DD-PBE0 on HSE06 geometries run on wurtzite ZnO (space group P63mc), Ni on Zn's site, charge +1, spin 3/2, about C3v symmetry finished: sum of Ni atomic spin populations = 2.10 electrons, sum of O atomic spin populations = 0.86 electrons, sum of Zn atomic spin populations = 0.04 electrons
PBEsol on HSE06 geometries run on diamond cubic Si (space group Fd-3m), Ni on Si's site, charge -1, spin 1/2, about Cs symmetry (remark: not the lowest state that a search found; the ground state is unsure) finished: sum of Ni atomic spin populations = 0.28 electrons, sum of Si atomic spin populations = 0.71 electrons